1. Mg2Zr2Zn(001) surface (space group I4/mmm, No. 139), 10.3-Å-thick slab: TM computed E_gap 0.00 eV
2. YNiGa (space group Pnma, No. 62): HSE12 computed E_gap 0.00 eV
3. LiBaGaP2 (space group C2/m, No. 12): HSE12 computed E_gap 1.41 eV
4. Ga2GeS (space group I-42d, No. 122): r²SCAN computed E_gap 1.18 eV
5. NbRhNi (space group Amm2): HSEsol computed E_gap 0.00 eV
6. In7Ag (space group P-6m2): vdW-DF-cx computed E_gap 0.00 eV
7. HfSeHBr (space group R3m, No. 160): rev-vdW-DF2 computed E_gap 1.96 eV
8. BaGaSbF (space group P4/nmm, No. 129): HSE06 computed E_gap 0.00 eV
9. Nb5Ga3, (101) thin film, film thickness ~11 Å: HISS computed E_gap 0.00 eV
10. Mg2Co3Ga, (10-10) thin film, thickness t ≈ 8 Å (ordered-cell indices): r²SCAN computed E_gap 0.00 eV
11. BeNaAgSiSe4 (space group I-4, No. 82): DD-RSH-CAM computed E_gap 2.98 eV
12. Mg2Pd4Sn3, (001) thin film, thickness ≈ 9 Å, indexed as {0001} in the underlying hexagonal cell, Pb substituted for the outermost Sn: r²SCAN computed E_gap 0.00 eV
13. K2TeIBr3 (space group Fmm2): DD-r2SCANH computed E_gap 3.55 eV
14. V2In (space group I4/mmm), (100) surface, 7.9 Å film: LDA computed E_gap 0.00 eV
15. ordered Mg0.5Zn0.5S(010) surface (space group Pnma, No. 62), 3.7-Å-thick slab: HISS (remark: doubtful: the cells may differ in a second way, such as a distortion that only some of them made, so their differences needn't come from the stated change) computed E_gap 4.80 eV
16. wurtz-stannite Cu2CdSiS4: LDA computed E_gap 0.94 eV; vs expt.: band gap = 2.45 eV (wurtz-stannite, 300 K, indirect)
17. NdAlGe2 (space group P-3m1): GGA-PBEsol computed E_gap 0.00 eV
18. V2NiSi2(001) surface (space group C2/m, No. 12), 22.8-Å-thick slab: r²SCAN computed E_gap 0.00 eV
19. CoPt8 (space group I4/mmm), (110) surface, 5.8 Å film: PBEsol+DMFT computed E_gap 0.00 eV
20. ordered Zr0.5Ti1.5Ge(100) surface (space group I4mm, No. 107), 3.7-Å-thick slab: r²SCAN computed E_gap 0.00 eV
21. Y3Au2Ge4 (space group C2/m), (001) surface, 16.0 Å film: GGA-PBEsol computed E_gap 0.00 eV
22. Sn3Pt2S10 (space group C2/m), sheet, 2 layers: HSE06+D3(BJ) computed E_gap 2.34 eV
23. Fe3CoPt4 (space group P4/mmm, No. 123): HISS computed E_gap 0.00 eV
24. BaRhCu2(11-20) surface (space group R3m, No. 160), 8.6-Å-thick slab: r2SCAN+SOC computed E_gap 0.00 eV
25. Ta4Ga2C (space group Pbam): r²SCAN computed E_gap 0.00 eV
26. AuBi, (001) film, about 12 Å thick, with Pd for the outermost Au: HSE06 computed E_gap 0.00 eV
27. SiGe2N4(010) surface (space group P2_1/m, No. 11), 6.0-Å-thick slab: HSE06@PBE computed E_gap 2.67 eV
28. Pb3SnSe2Te2(010) surface (space group Cm, No. 8), 6.6-Å-thick slab: HISS computed E_gap 0.93 eV
29. Sc4Rh3Cu (space group P4/mmm): BEEF-vdW computed E_gap 0.00 eV
30. Nb2Ru3In(110) surface (space group P4/mmm, No. 123), 9.0-Å-thick slab: r²SCAN computed E_gap 0.00 eV
31. SrRuTeO6 (space group P312, No. 149): HISS computed E_gap 3.04 eV
32. Nb4B2SnGe(11-20) surface (space group P-6m2, No. 187), 4.9-Å-thick slab: HISS computed E_gap 0.00 eV